* Cr3AgO8 (C2/m, no. 12): PBEsol+DMFT largest lasting moment of a d shell in the paramagnet 2.742 μB, largest instantaneous moment of a d shell 2.951 μB
* Ga2TeSe (P3m1, no. 156): MS-B86bl electron effective mass 0.14 m_e
* HMnOBr (Cmc21, no. 36): HSE06 hybrid DFT largest spin moment on one atom 4.587 μB
* Zr5Ru4In (P4/mmm, no. 123), uniaxial strain ∥ [100]: -1.2%: DFT (PBEsol) (remark: doubtful) density of states within about 0.2 eV of the Fermi level 0.378 states/eV per atom
* C26H16Se2 (P21/c, no. 14): MS0 hole mass (harmonic mean over directions) 2.495 m_e
* BaAuSeF (P4/nmm, no. 129): SevenNet-0 (machine-learned potential) (remark: without LO-TO splitting) highest zone-center phonon 236 cm-1
* PbSi3C2Ge2 (P-4m2, no. 115): PET-MAD-S 1.6 (machine-learned potential) (remark: without LO-TO splitting) highest zone-center phonon 824 cm-1
* Ag6AsPS8 (Pm, no. 6): r2SCAN meta-GGA formation energy -0.2 eV/atom
* RhCo2Pt2Al5 (P4/mmm, no. 123): DFT (PBEsol) lowest optical phonon at the zone centre (negative if imaginary) 47.65 cm⁻¹
* Cu2AlBSe4 (I-4, no. 82): PET-OMAD-S+D3(BJ) (machine-learned potential) volume 18 Å³/atom
* In3BP2Sb2 (Pm): r2SCAN meta-GGA volume 23 Å³/atom
* InGa3AsBi3 (Amm2): DFT (PBEsol) shear modulus (Hill average) 18.66 GPa, Young's modulus (Hill average) 49.09 GPa, Poisson's ratio (Hill average) 0.316, longitudinal speed of sound in a polycrystal 3.163 km/s, transverse speed of sound in a polycrystal 1.642 km/s, elastic Debye temperature 174.6 K